Computed values

formula; case; functional; remark; Arrhenius activation energy of the reaction from the adsorbed state (250 °C) [eV]; log10 of the rate constant of the reaction from the adsorbed state in s⁻¹ (250 °C); log10 of the reverse rate constant in s⁻¹ (250 °C); log10 of the reaction probability per collision (250 °C)
amorphous SiO2 film surface with an areal OH density of 4.1/nm²; reaction O-H* + APTES → O-Si(OEt)2(C3H8N)* + EtOH (APTES = (3-aminopropyl)triethoxysilane), 1.45 nm² supercell, gas pressure 10 Pa; transition-state theory on ωB97M-V//r2SCAN+rVV10; "r2SCAN+rVV10 missed its lab check on sticking probabilities; a lower path may exist; one patch of a glass that a learned potential made; the slab has a lower form; with estimated vibrations"; 1.22; 1.1; 5.7; -4.5